Calculated properties

At the DFT (PBEsol) level, GaIn2Cd3P3Se3 (Cm, No. 8) (ε_biax = +1.6% in the (010) plane, all other strains zero) shows an energy difference ΔE with respect to the unstrained lattice of 5.708 meV per atom and a direction-averaged in-plane stress σ_ip (positive for tension) of 2.159 GPa.
According to hybrid DFT (HSE06), MgAl2O4 (Cmcm) (+1.5% uniaxial strain along [100]) has a calculated min. direct gap of 7.062 eV.
According to DFT (r2SCAN), Cu7Ge (Fm-3m) (+0.75% shear strain between [110] and [001]) has a λ_ep of 0.206 and a mean free path l_e of conduction electrons at 300 K of 19.50 nm.
According to hybrid DFT (HSE06), GaTlLi2Te4 (I-4, No. 82) has a calculated E_g of 1.67 eV.